Simulation summary

monoclinic WMoSe₂Te₂ in Cm, two-dimensional structure, number of layers: 1; rVV10; energy of cleavage 0.44 J/m²
tetragonal LaY₅Al₄(101) slab in P4/mmm, 10.5 Å thick film; MGGAC; workfunction 3.63 eV
triclinic Sc₃Te₂S₂ in P-1, bromine-on-sulfur substitution, site fraction 1/10; r²SCAN; a-axis length 3.834 Å; lattice parameter b 6.651 Å; c lattice constant 6.971 Å; average distance from the dopant site to its 5 nearest neighbors 2.881 Å; per-atom volume change ΔV/V_0 0.967 %
MnV2ZrO6 in R3, Mg substituting for V (site 1 of 2), 1 in 8; HSE06 (remark: doubtful); calculated widest gap in the density of states around E_F 1.727 eV
trigonal MgPbSnSe₃ in P3m1, lithium-on-tin substitution, site fraction 1/4; HSE06; calculated widest gap in the density of states around E_F 0.578 eV; calculated HOMO-LUMO gap 0.000 eV
rhombohedral lithium niobite (LiNbO₂) in R3m, tantalum-on-niobium substitution, site fraction 1/13; HSE06 (remark: doubtful: it includes the strain energy of another functional's geometry); ΔE_sub 0.05 eV
CoPt2 in Cmcm, (001) surface, 3.8 Å film; PBEsol+SOC; surface energy γ 2.40 J/m²
tetragonal Ru₄Pt₃ in I4/mmm, neutral ruthenium on the platinum site (next to 8 Pt and 4 Ru), supercell of 35 atoms, under ruthenium-rich conditions; r2SCAN+D3(BJ)-ATM (remark: doubtful: it includes the strain energy of another functional's geometry); energy of formation 0.38 eV
2H-molybdenum diselenide, platinum-on-molybdenum substitution, site fraction 1/8; r2SCAN+rVV10; a-axis length 3.313 Å; c lattice constant 13.09 Å; average distance from the dopant site to its 6 nearest neighbors 2.551 Å; per-atom volume change ΔV/V_0 1.801 %
monoclinic MnCoPt₂Ni₂(001) slab in P2/m, 19.0 Å thick film; PBEsol+SOC (remark: doubtful: it includes the strain energy of another functional's geometry); surface energy γ 1.65 J/m²
rhombohedral Mg₂Cd₂Se₃Te(11-20) slab in R3m, 6.5 Å thick film; PBEsol; calculated bandgap 1.87 eV
Mg4IrPdIn2 in P-6m2, neutral Ir vacancy, 32-atom cell, from the pure elements; PET-OMat-S (machine-learned potential); energy of formation 1.58 eV